According to DFT-HSE06, a sheet of HfZrS2Te2 has a calculated widest gap in the density of states around EF of 0.537 eV and a calculated HOMO-LUMO gap of 0.537 eV.
At the r²SCAN+rVV10 level, neutral In on the Co site in In2CuCo (space group P6/mmm, hexagonal) (36-atom cell, from the pure elements) shows a defect formation enthalpy ΔHf of 1.0 eV.
At the DFT-PBEsol level, the neutral Sb self-interstitial in MgRa2Sb2 (space group Ibam, orthorhombic) (30-atom cell) shows a calculated HOMO-LUMO gap of 0.000 eV.
According to PET-OMat-S (machine-learned potential), the (001) surface of W3GaAl3Ge2 (space group C2) (13.3 Å film) has a surface energy per unit area of 1.8 J m-2.
According to DFT-PBEsol, As at the S position in Al2CS (space group I-42d, tetragonal) (1 in 10) (remark: doubtful) has a total spin moment ms of the cell of 0.250 μ_B and a largest atomic spin magnetic moment of 0.044 μ_B.
At the HSE12 level, delta2-molybdenum mononitride shows an average DOS within approximately ±0.4 eV of the Fermi level of 0.357 states/eV per atom.
At the DFT (LDA) level, CuSe2Cl (space group P2_1/c, monoclinic) shows a directionally averaged hole effective mass (harmonic mean) of 1.159 m₀.
According to r²SCAN+D3(BJ)-ATM, an InZn3Ca2(010) slab (space group Cm, monoclinic) (4.5 Å film) has a surface energy per unit area of 1.0 J m-2.
At the DFT-HSE06 level, VSrP2O8 (space group C2/m, monoclinic) shows a calculated HOMO-LUMO gap of 2.811 eV and a largest atomic spin magnetic moment of 0.853 μ_B.
According to DFT-HSE06, LaCoN3 (space group P-1) (remark: doubtful: the k-points may have missed a band edge, or a crossing of bands) has a calculated bandgap energy of 1.6 eV.
According to DFT-PBEsol, Al5Pd (space group I4/mcm, tetragonal) has an average DOS within approximately ±0.4 eV of the Fermi level of 0.278 states/eV per atom.
According to DFT-r2SCAN, Mg at the Zn position (next to 4 Nb and 8 Zn) in Zn6NbZr (space group P4/mmm, tetragonal) (1 in 24) has an average DOS within approximately ±0.4 eV of the Fermi level of 0.495 states/eV per atom.
At the DFT-HSE06 level, a neutral Co vacancy in Rb2CoNi2S4 (space group Fmmm) (36-atom cell) shows a calculated HOMO-LUMO gap of 0.708 eV, a total spin moment ms of the cell of 5 μ_B and a largest atomic spin magnetic moment of 1.937 μ_B.
At the DFT-PBEsol level, Al5P2Sb3 (space group I-4m2, tetragonal) shows a directionally averaged hole effective mass (harmonic mean) of 0.225 m₀, a shear modulus (VRH average) of 33.87 GPa, a VRH Young's modulus of 86.43 GPa, a second-order elastic constant C11 of 117.4 GPa and a second-order elastic constant C12 of 28.22 GPa.
According to r²SCAN+rVV10, a PtMnBaO6(11-20) slab (space group P312, trigonal) (10.2 Å film) has a magnetic moment per atom of 0.1 Bohr magnetons per atom.
According to vdW-DF2, neutral Ni on the Co site in NiCo2Rb2S4 (space group Fmmm, orthorhombic) (36-atom cell, from the pure elements) (remark: doubtful: it includes the strain energy of another functional's geometry) has a defect formation enthalpy ΔHf of -0.1 eV.
According to DFT-PBEsol, In substituting for Al (11-fold site) in Ba7Al13 (space group P-3m1) (1 in 26) has a substitution energy E_sub of -0.2 eV.
According to DFT-HSE06, TiTa3Nb2C3 (space group P3m1) has an average DOS within approximately ±0.4 eV of the Fermi level of 0.339 states/eV per atom.
At the DFT-HSE06 level, a ZnMgS2(11-20) slab (space group P3m1, trigonal) (9.7 Å film) shows a calculated bandgap energy of 4.0 eV.
According to DFT-PBEsol, a RuCeAsO(101) slab (space group P4/nmm, tetragonal) (3.6 Å film) has a surface energy per unit area of 1.4 J m-2.
At the DFT-r2SCAN level, a NiScLaS3(010) slab (space group P2_1/m, monoclinic) (5.6 Å film) shows a surface energy per unit area of 1.1 J m-2.
At the optB88-vdW level, Al4PdIr3La2 (space group P-4m2, tetragonal) shows an average DOS within approximately ±0.4 eV of the Fermi level of 0.646 states/eV per atom.
At the DFT-r2SCAN level, the (10-11) surface of Co2PtNi2 (space group R-3m) (4.4 Å film) shows a surface energy per unit area of 2.2 J m-2.
At the r²SCAN+rVV10 level, a neutral Fe-on-Mn antisite (next to 4 Fe and 8 Mn) in CrMn5Fe2 (space group I4/mmm) (32-atom cell) (remark: doubtful: the cell may not be fully relaxed) shows an average DOS within approximately ±0.4 eV of the Fermi level of 0.952 states/eV per atom.
At the HISS level, a neutral vacant Si site (site 3 of 3) in AlNi3Ca2Si4 (space group P-4m2, tetragonal) (30-atom cell) shows an average DOS within approximately ±0.4 eV of the Fermi level of 0.332 states/eV per atom.
At the DFT-HSE06 level, Pb at the Nb position in Cr3Si-type PtNb3 (1 in 24) shows an average DOS within approximately ±0.4 eV of the Fermi level of 0.714 states/eV per atom.
At the DFT-r2SCAN level, a Fe4Mn3(001) slab (space group I4/mmm, tetragonal) (9.8 Å film) shows a magnetic moment per atom of 2.6 Bohr magnetons per atom.
At the SG4 level, HfN (space group P63/mmc) shows an average DOS within approximately ±0.4 eV of the Fermi level of 0.157 states/eV per atom.
According to DFT-PBEsol, S at the Te position in Cu2AuGeTe4 (space group I-42m, tetragonal) (1 in 16) has a substitution energy E_sub of -0.2 eV.
According to DFT-r2SCAN, Na2TlNbO4 (space group I-42m) (remark: doubtful: it includes the strain energy of another functional's geometry) has an E_f of -2.2 eV per atom.
At the DFT-HSE06 level, a TaGeSb(100) slab (space group P4/nmm, tetragonal) (5.6 Å film) shows a calculated bandgap energy of 0.0 eV.
At the r²SCAN+D3(BJ) level, As3SbSe2Te4 (space group Cm, monoclinic) (remark: doubtful: the cell's symmetry or starting geometry may have kept it from a lower structure) shows an atomic volume of 27 Å³ per atom.